r²SCAN+rVV10 gives a free-standing (001) film of 4 cation layers cut from tetragonal (P42/nmc) Hf0.5Zr0.5O2 (indexed on a 3.6 × 3.6 × 5.2 Å cell, Hf and Zr in alternate planes, in-plane lattice relaxed, with areas as cut, bare) (remark: not checked against measurements; the film left that phase as it relaxed, and what it became depends on the search; the k-mesh can miss a band edge) a mean electron affinity of the two faces of 3.51 eV.